{"compound": "VAlCl4I2", "space_group": "C2/m, monoclinic", "method": "HSE06 hybrid DFT", "m_h* (harmonic average over directions) [m_e]": 1.754, "largest single-site spin moment (m_max) [μ_B]": 1.883}
{"compound": "Cs3SeO4F", "space_group": "I4/mcm, tetragonal", "method": "r2SCAN meta-GGA", "remark": "doubtful", "m_h* (harmonic average over directions) [m_e]": 3.793}
{"compound": "C4H8N2O4", "space_group": "C2/m, monoclinic", "method": "OFR2", "remark": "doubtful", "m_h* (harmonic average over directions) [m_e]": 5.713}
{"compound": "AlIn3O6", "space_group": "Cmc2_1, orthorhombic", "method": "MS0", "remark": "doubtful", "m_h* (harmonic average over directions) [m_e]": 1.803}